Calculated properties

crystal, symmetry, case, functional, average nearest-neighbor distance [Å], slab thickness between the outermost nuclei [Å], smallest interatomic separation [Å]
KMgSb, "P4/nmm, no. 129", "(100) surface, slab thickness = 9.7 Å", PBE, 3.078, 7.401, 2.784